Calculated properties

Crystal, Space group, Case, Functional, Remark, Result
gaseous TiCpMe, -, name: (cyclopentadienyl)(methyl)titanium, CCSD(T)//ωB97X-D3(BJ), not checked against measurements, vertical ionization energy 6.39 eV; adiabatic IP 6.27 eV; vertical electron affinity (VEA) 0.17 eV
"AlMe3 adsorbed on Si(100)-(2×1), with one F on each dimer atom", -, "coverage 0.85 per nm², intact", HSE06-D3//r2SCAN+rVV10, "not checked against measurements; at best metastable, as a reacted form is lower in r2SCAN+rVV10", adsorption energy referenced to half a gas-phase Al2Me6 dimer -0.08 eV
"HF adsorbed on Cu(100), with half a layer of Cl in fourfold hollows (c(2×2))", -, 0.99 intact molecules per nm², r2SCAN+rVV10, -, shortest H···Cl hydrogen-bond distance (adsorbate F-H donor) 2.31 Å; largest change in F–H bond distance upon adsorption 0.007 Å
nonpolar layered hexagonal AlN in which the layers are held flat and indium substitutes for 8.33% of the cations by filling neighboring basal layers in sequence, -, "σ = 0, Al44In4N48 supercell", HSE06 on r2SCAN+rVV10 geometries, not checked against measurements, total energy relative to the wurtzite structure 271.8 meV per formula unit
decomposition of CH3CHNCH3* to CH3CNCH3* and H* on the Sc/Si-terminated (010) surface of ScSi indexed with c < a < b, -, -, r2SCAN+rVV10//rev-vdW-DF2, the same calculation in rev-vdW-DF2 missed its lab check; the program warned about an electronic state, "activation barrier relative to the adsorbed reactant 0.69 eV; E_a,app (from the gas-phase reactant) -0.97 eV"
half-Heusler BiNiMg, "F-43m, No. 216", -, r2SCAN+SOC, not checked against measurements, "specific Sharvin conductance, (001) plane 0.562 ×10¹⁵ S/m²; specific Sharvin conductance, (110) plane 0.583 ×10¹⁵ S/m²; specific Sharvin conductance, (111) plane 0.617 ×10¹⁵ S/m²; mean ballistic G/A, averaged over all planes 0.590 ×10¹⁵ S/m²"
substitutional Ti at the Mo site 5.0 Å below the Si-terminated (112) surface of tetragonal MoSi2, -, -, rev-vdW-DF2, this method missed its lab check on pure metals, "E_sub (Ti replacing Mo, solid Ti and Mo as references) 0.35 eV"
MoO2F2 on the (321) surface of molybdenum, -, -, RPBE//rev-vdW-DF2, "the same calculation in rev-vdW-DF2 missed its lab check; some starts fell apart, so it may be short-lived", "energy of adsorption (negative = exothermic) -3.37 eV; formation energy (reference phases: Mo(s), HF(g), H2O(g), H2(g)) -4.09 eV"
amorphous In-Ga-Zn oxide (In:Ga:Zn = 1:1:2), -, "In atom (with a share of the trapped electrons; neighbours O at 2.13, 2.16, 2.22 and 2.28 Å; nearest metal In at 2.94 Å; 2.8 Å from the defect) at interstitial H (charge -1; as a hydroxyl; nearest metals Zn at 2.3 Å, In at 2.5 Å, In at 2.8 Å, Zn at 2.8 Å and Ga at 3.1 Å)", DFT (r2SCAN), "a learned potential made the glass; it may ionize in a larger cell; metals trap two of the electrons, and in HSE06 such forms are almost never as stable as charge +1; includes a lasting rearrangement of the glass", increase in s-electron count within the atomic sphere relative to the same atom without the defect 0.12
wurtzite GaN, -, "gallium–nitrogen divacancy, charge +1, spin 1/2, about C1 symmetry, nucleus: Ga with 4 N at 1.92 to 1.95 Å, 1.92 Å from the atom with the most spin", r2SCAN on HSE06 geometries, -, nuclear quadrupole coupling constant (NQCC) of gallium-69 -12.0 MHz; net spin within the atom's Voronoi cell -0.006 electrons
H-terminated Si(001)-(2×1) under −3.0% in-plane strain, -, "reaction C (second layer) + Si (top layer) → C (top layer) + Si (second layer) (direct exchange between the top two layers; the two bonded atoms swap places directly, with no adatom or vacancy to help), in-plane supercell area 2.22 nm²", r2SCAN+rVV10, -, ZPE correction to the barrier -0.01 eV; change in zero-point energy on reaction 0.08 eV
hydroxylated (-111) surface of monoclinic HfO2 with 2.3 terminal and 2.3 bridging OH groups per nm², -, "O atom (in C6H15O3Si; bonded to C and Si) of the adsorbed product of the step O-H* + Si(OEt)4 → O-Si(OEt)3* + EtOH, surface coverage 0.76 nm⁻²", r2SCAN+rVV10, the product may have lower forms, internuclear distance of the oxygen-carbon bond 1.42 Å; internuclear distance of the oxygen-silicon bond 1.67 Å; z − z(top heavy atom of the adsorbate-free surface) 2.1 Å